formula  case  functional  remark  infrared intensity (per cell, field normal to the surface) [km/mol]
(101) surface of α-cristobalite SiO2 with 4.9 Q³ silanols/nm²  band of the Si-O stretch of OH bonded to Mg and Si (one mode per cell) at the reacting site after the step O-SiMe3* + MgCp2 → O-Mg(C5H5)* + Si(C5H5)Me3 (earlier: SiMe3(NMe2) binds at O-H and loses NMe2 as HNMe2), A_cell = 1.6 nm²  GGA-PBEsol  not checked against measurements; the product may have lower forms  49